DFT results

According to r²SCAN, Fe$_{2}$Ni$_{3}$Rh (Cmmm) has a formation energy of -0.12 eV per atom. According to r2SCAN+rVV10, C$_{10}$H$_{10}$N$_{4}$O$_{8}$U (P$\bar{1}$) has a volume of 10.4 Å³ per atom.